Simulation summary

HSE06 run on Mg3Fr2F8 (space group C2/m, #12) finished: calculated energy gap = 7.31 eV
r2SCAN run on Mn3Nb2Sc (space group P4/mmm, #123) finished: dip position in the reflection spectrum = 410 nm, reflectivity at the dip = 42 %
r2SCAN run on NaScB4H16 (space group Cmcm, #63) finished: average Bader volume per Na atom = 10.5 Å3, average Bader volume per Sc atom = 9.3 Å3, average Bader volume per B atom = 4.0 Å3, average Bader volume per H atom = 10.5 Å3
r²SCAN+rVV10 run on InHF (space group C2/m) finished: unscreened free-electron (Drude) plasma energy = 2.12 eV, unscreened plasma energy (minimum over polarisation directions) = 1.07 eV, lowest volume plasmon energy Ep = 5.33 eV, onset of interband transitions = 0.32 eV, αs (opaque sample) = 66 %, visible light transmission (VLT) through a 10 nm film = 62 %
HSE06 run on Cm2SiAt2 (space group P-3m1, #164) finished: calculated Eg (one spin channel) = 1.10 eV
r²SCAN+U run on FeAg2F6 (space group C2/m, #12) finished: average Bader volume per Ag atom = 16.5 Å3, average Bader volume per Fe atom = 7.2 Å3, average Bader volume per F atom = 13.8 Å3
r2SCAN run on Ru5MnHf4 (space group P4/mmm, #123) finished: NN Mn–Ru separation = 2.71 angstrom, NN Hf–Ru separation = 2.73 angstrom
r²SCAN+rVV10 run on ordered Cs0.5Rb0.5SeH (space group Pm, #6) finished: electron DOS effective mass = 0.38 m0, conduction-band effective DOS at room temperature = 5.8e+18 per cm³, spacing of the two lowest CBs = 0.30 eV, mh = 1.5 m0, mh* (DOS) = 1.9 m0, hole effective density of states (Nv) at room temperature = 6.6e+19 per cm³
r2SCAN run on RuLaBa2O6 (space group R-3, #148) finished: total magnetic moment per atom = 0.00 μB/atom
r2SCAN run on Zn4B6O12Te (space group I-43m, #217) finished: ΔE(VB1–VB2) = 0.00 eV
r²SCAN with spin–orbit coupling run on MgTl2Li2F6 (space group R-3m, #166) finished: hole-band spin splitting = 0.00 meV, VB spin-splitting coefficient α = 0.00 eV Å, spin splitting of the conduction band = 0.00 meV, conduction-band spin-splitting coefficient α = 0.00 eV Å
r2SCAN run on In3HfF9 (space group Cc) finished: hafnium electric field gradient (Vzz) = 12.7 ×10²¹ V/m², EFG asymmetry parameter η at the Hf site = 0.93, magnitude of the Hf quadrupole coupling constant = 1035 MHz, highest ν_NQR(Hf) = 201 MHz